Q: What does LDA give for monoclinic BrS6Sc6Te5 (space group No. 12) (close dopant pair) (remark: doubtful: it includes the strain energy of another functional's geometry)?
A: The interaction energy of the pair (negative for attraction) is -0.950 eV.

Q: What does LDA give for monoclinic C8Mg7N16Y (space group No. 12) (intermediate pair configuration) (remark: doubtful: it includes the strain energy of another functional's geometry)?
A: The interaction energy of the pair (negative for attraction) is -1.558 eV.

Q: What does r²SCAN+D3(BJ) give for MoPt7N16 (space group P1) (close pair) (remark: doubtful)?
A: The interaction energy of the pair (negative for attraction) is -0.415 eV.

Task: estimate the PBEsol result for triclinic F13Li3S2Tl12 (space group No. 1) (far configuration) (remark: doubtful: the cells may differ in a second way, such as a distortion that only some of them made, so their differences needn't come from the stated change).
Answer: interaction energy of the pair (negative for attraction) -2.718 eV